Computed values

a-La2Si2O7, reaction Si-O + HF → Si-F + H-O of one molecule with one Si-O bond, one site chosen for a low-lying TS, bond length 1.61 Å, attacked Si neighbors: 4 O, leaving O neighbors: 1 Si + 2 La, angles to the bond: 121°, 125° by r2SCAN+rVV10 (remark: a learned potential made the glass; other bonds change too) → ZPVE contribution to the reactant-complex energy (w.r.t. the infinitely separated molecule and glass) 0.05 eV
a-AlN, reaction Al-N + H2S → Al-SH + H-N of one molecule with one Al-N bond, at one 1.81 Å bond picked for a low transition state and for a low product, with the attacked Al bonded to 4 N, and the leaving N to 4 Al at angles of 86°, 109° and 126° to the bond by r2SCAN+rVV10 (remark: a learned potential made the glass; other bonds change too) → ZPVE contribution to the reactant-complex energy (w.r.t. the infinitely separated molecule and glass) 0.14 eV
amorphous hydrogenated silicon carbonitride (a-SiCN:H) containing 21 at.% hydrogen (Si46N32C26H28 model), reaction Si-N + H2 → Si-H + H-N of one molecule with one Si-N bond, one typical site, r(Si–N) = 1.74 Å, CN of attacked Si = 2 N + 2 C, CN of leaving N = 3 Si, θ(Si–N–Si) = 90°, 129° from the reacting bond by r2SCAN+rVV10 (remark: the glass is a bond-switching model; this glass's gap and easiest reactions may be those of defects) → ZPVE contribution to the reactant-complex energy (w.r.t. the infinitely separated molecule and glass) 0.20 eV
a-SiOₓ (x = 1.75, Si40O70 model), reaction Si-Si + HCl → Si-Cl + H-Si of one molecule with one Si-Si bond, for a typical Si–Si bond of 2.34 Å, with 3 O and 1 Si neighbors on the attacked atom and 3 O and 1 Si on the leaving atom, whose other bonds make angles of 102°, 115° and 120° with this bond by r2SCAN+rVV10 (remark: the glass is a bond-switching model) → ZPVE contribution to the reactant-complex energy (w.r.t. the infinitely separated molecule and glass) 0.05 eV, ZPE correction to ΔE_rxn (relative to the separated gas molecule and glass) 0.12 eV
a-La2O3, reaction La-O + H2O → La-OH + H-O of one molecule with one La-O bond, one representative bond of length 2.34 Å between the attacked La (bound to 7 O) and the departing O (bound to 4 La, at 96°, 102° and 102° to the bond) by r2SCAN+rVV10 (remark: a learned potential made the glass; other bonds change too) → ZPVE contribution to the reactant-complex energy (w.r.t. the infinitely separated molecule and glass) 0.09 eV
OH-containing amorphous SiO2 (OH/Si molar ratio 1/6, cell composition Si36O75H6), reaction Si-O + CH3OH → Si-OCH3 + H-O of one molecule with one Si-O bond, local geometry of one site selected for a low transition state: Si–O 1.63 Å, Si–O–Si 138°, 4 O nearest neighbours at the attacked Si, 2 Si at the leaving O by r2SCAN+rVV10 (remark: the glass is a bond-switching model) → ZPVE contribution to the reactant-complex energy (w.r.t. the infinitely separated molecule and glass) 0.09 eV, zero-point vibrational energy (ZPVE) correction to the saddle-point energy relative to the free molecule and the gas-free glass -0.04 eV, ZPE correction to ΔE_rxn (relative to the separated gas molecule and glass) 0.06 eV
porous organosilicate glass (SiCOH) with two methyl groups to three Si (modelled as Si27C18O45H54), reaction Si-O + CH3OH → Si-OCH3 + H-O of one molecule with one Si-O bond, at one 1.61 Å bond picked as typical, with the attacked Si bonded to 4 O, and the leaving O to 2 Si at an angle of 143° to the bond by r2SCAN+rVV10 (remark: the glass is a bond-switching model) → ZPVE contribution to the reactant-complex energy (w.r.t. the infinitely separated molecule and glass) 0.04 eV, ZPE correction to ΔE_rxn (relative to the separated gas molecule and glass) 0.05 eV
a-Zr2Al2O7, reaction Zr-O + H2 → Zr-H + H-O of one molecule with one Zr-O bond, one representative bond of length 2.21 Å between the attacked Zr (bound to 7 O) and the departing O (bound to 2 Al and 1 Zr, at 97° and 139° to the bond) by r2SCAN+rVV10 (remark: a learned potential made the glass) → ZPVE contribution to the reactant-complex energy (w.r.t. the infinitely separated molecule and glass) 0.21 eV
low-density amorphous SiO2, reaction Si-O + H2 → Si-H + H-O of one molecule with one Si-O bond, local geometry of one site selected for a low transition state: Si–O 1.63 Å, Si–O–Si 125°, 4 O nearest neighbours at the attacked Si, 2 Si at the leaving O by r2SCAN+rVV10 (remark: the glass is a bond-switching model) → ZPVE contribution to the reactant-complex energy (w.r.t. the infinitely separated molecule and glass) 0.03 eV, zero-point vibrational energy (ZPVE) correction to the saddle-point energy relative to the free molecule and the gas-free glass 0.12 eV, ZPE correction to ΔE_rxn (relative to the separated gas molecule and glass) 0.26 eV
silicon-rich amorphous SiN:H network in which H makes up 13% of the atoms (Si52N56H16 cell), reaction Si-N + HCl → Si-Cl + H-N of one molecule with one Si-N bond, at one 1.76 Å bond picked for a low product, with the attacked Si bonded to 1 H, 2 N and 1 Si, and the leaving N to 3 Si at angles of 119° and 125° to the bond by r2SCAN+rVV10 (remark: the glass is a bond-switching model) → ZPVE contribution to the reactant-complex energy (w.r.t. the infinitely separated molecule and glass) 0.05 eV, ZPE correction to ΔE_rxn (relative to the separated gas molecule and glass) 0.16 eV
fluorine-doped silicate glass (SiOF) with 7 at% F (Si36F8O68 supercell), reaction Si-O + HBr → Si-Br + H-O of one molecule with one Si-O bond, at one 1.59 Å bond picked as typical, with the attacked Si bonded to 1 F and 3 O, and the leaving O to 2 Si at an angle of 153° to the bond by r2SCAN+rVV10 (remark: the glass is a bond-switching model) → ZPVE contribution to the reactant-complex energy (w.r.t. the infinitely separated molecule and glass) 0.05 eV
a-Nb2O5, reaction Nb-O + NH3 → Nb-NH2 + H-O of one molecule with one Nb-O bond, attack on the Nb of an NbO5 unit at one 3.39 Å bond chosen for a low saddle point, leaving O shared by 2 Nb at 113° and 134° to that bond by r2SCAN+rVV10 (remark: a learned potential made the glass; other bonds change too; counted from a lower form of the glass) → ZPVE contribution to the reactant-complex energy (w.r.t. the infinitely separated molecule and glass) 0.15 eV
amorphous hydrogenated silicon carbide (a-SiC:H) containing 42 at.% hydrogen (Si40C44H60 model), reaction Si-H + HBr → Si-Br + H2 of one molecule with one Si-H bond, one typical site, r(Si–H) = 1.49 Å, CN of attacked Si = 2 H + 2 C, CN of leaving H = 1 Si by r2SCAN+rVV10 (remark: the glass is a bond-switching model) → ZPVE contribution to the reactant-complex energy (w.r.t. the infinitely separated molecule and glass) 0.04 eV, zero-point vibrational energy (ZPVE) correction to the saddle-point energy relative to the free molecule and the gas-free glass 0.01 eV, ZPVE correction to the reaction energy (free molecule and guest-free glass as reactants, by-product released to the gas phase) -0.09 eV